## vanadium aluminum carbide (V<sub>2</sub>AlC) in P6<sub>3</sub>/mmc, hexagonal, MAX-phase structure, in tension along [10-10], other stresses relaxed
r²SCAN results
shortest V-C distance (among the unstrained crystal's neighbours, at the highest stress): 1.98 Å
longest V-C distance (among the unstrained crystal's neighbours, at the highest stress): 2.45 Å
shortest Al-Al distance (among the unstrained crystal's neighbours, at the highest stress): 2.83 Å
longest Al-Al distance (among the unstrained crystal's neighbours, at the highest stress): 3.48 Å
shortest V-Al distance (among the unstrained crystal's neighbours, at the highest stress): 2.74 Å
longest V-Al distance (among the unstrained crystal's neighbours, at the highest stress): 2.80 Å